First-principles data

With AM05, we obtain for the (10-10) surface plane of yttrium trifluoride (YF3) (P-3m1) (17.0 Å film) (remark: doubtful: it includes the strain energy of another functional's geometry) a surface energy σ of 0.29 J m-2. Calculations on Ga2AgCuSe4 (I-4) with r²SCAN0 (remark: doubtful: it includes the strain energy of another functional's geometry) yield an excess enthalpy over a mechanical mixture of I-42d AgGaSe2 and I-42d CuGaSe2 of 11.22 meV atom⁻¹. Calculations on silicon dioxide (SiO2) (P-1) with PBEsol yield an a-axis lattice constant of 4.928 Å, a b of 7.372 Å and a lattice constant c of 7.417 Å. With PBE, we obtain for the (11-20) surface plane of Al2AgNi (R3m) (5.7 Å film) an E_vac − E_F of 4.33 eV. Calculations on Zn5S4Se (Imm2) with PBE yield a hole effective mass (harmonic mean over directions) of 0.400 m_0. Calculations on a neutral vacant Al site (6-fold site) in AlGaO3 (Cm) (30-atom cell) with PBE yield a total spin magnetic moment of the cell of 2.999 μ_B and a largest atomic spin magnetic moment of 0.482 μ_B. With SevenNet-0+D3(BJ) (machine-learned potential), we obtain for a sheet of Mg4H2O5 (P-3m1) (1 layer) a formation energy from the elements of -2.36 eV/atom. Calculations on the (110) surface plane of Zr2HfN3 (I4/mmm) (9.2 Å film) with PBE yield a surface energy σ of 1.45 J m-2. Calculations on diamond-cubic germanium (Fd-3m) with PBE yield an a-axis lattice constant of 5.760 Å, a ρ_calc of 5.049 g cm⁻³, an avg. NN distance r_NN of 2.494 Å and a shortest distance between non-H atoms of 2.494 Å. As measured, it has a = 5.65 Å (experimental reference value) and a density of 5.3 g/cm³ (diamond, 300 K). Calculations on the (100) surface plane of TiVO4 (Cmmm) (6.5 Å film) with PET-OMat-S (machine-learned potential) yield a surface energy σ of 0.24 J m-2. Calculations on ordered YSc1.5In0.5AlN4 (Pm) with PET-MAD-S 1.6 (machine-learned potential) yield a bulk modulus B_0 of 188 GPa. Calculations on ordered BaZr0.5Ti0.5O3 (Fm-3m) with MACE-MPA-0+D3(BJ) (machine-learned potential) yield a volume per atom of 14.0 A^3/atom. Calculations on the (100) surface plane of Ni2CeGe2 (I4/mmm) (8.2 Å film) with PBEsol yield a density of states within about 0.2 eV of the Fermi energy of 1.622 states/eV per atom. Calculations on Ti2ZnSi (Pmmm) with PBE yield a formation energy from the elements of -0.40 eV/atom. Calculations on a free-standing 2D crystal of ordered Hf0.5Ti0.5SSe (Pm) (1 layer) with PBE+D3(BJ) yield an ionization potential (IP) of 5.48 eV. With RPBE, we obtain for a substitutional Ga impurity at the Sn site in SnTiSr2O6 (I4/m) (1 in 4) (remark: doubtful) a total spin magnetic moment of the cell of 0.479 μ_B and a largest atomic spin magnetic moment of 0.047 μ_B.